At the PET-OMat-S (machine-learned potential) level, SiC7 (P-43m, #215) (+0.8% isotropic strain within the (001) plane) shows a volume per atom of 7 Å³ per atom.
At the DFT-PBE level, Ba2BiTaO6 (R-3) shows a volume per atom of 16 Å³ per atom.
According to MACE-MPA-0 (machine-learned potential), TiCoIrAl (Pmmm, #47) has a volume per atom of 14 Å³ per atom.
According to PBE+D3(BJ), Sb2SSeTe (R3m, #160) has a volume per atom of 27 Å³ per atom.
At the DFT-PBEsol level, CoNiSi4 (P4/mmm, #123) shows a volume per atom of 13 Å³ per atom.
At the DFT-PBE level, Li2TaNbO6 (R-3, #148) (pressure: 8 GPa) shows a volume per atom of 10 Å³ per atom.
According to rev-vdW-DF2, SnGeSe2 (Pmc21, #26) (uniaxial [100] strain of +1%) has a volume per atom of 25 Å³ per atom.
According to PBE+D3(BJ), BiSbTe3 (R3m, #160) has a volume per atom of 33 Å³ per atom.
According to optB86b-vdW, CrFeNiCu (P4mm, #99) has a volume per atom of 11 Å³ per atom.
At the DFT (r2SCAN) level, NaCuAs (P63/mmc, #194) shows a volume per atom of 20 Å³ per atom.
At the PET-OMAD-S (machine-learned potential) level, Pt3Pd4NiSi8 (Pm) shows a volume per atom of 14 Å³ per atom.
At the DFT (r2SCAN) level, HfTiGe2Si2 (C2, #5) (uniaxial [001] strain of -1.6%) shows a volume per atom of 16 Å³ per atom.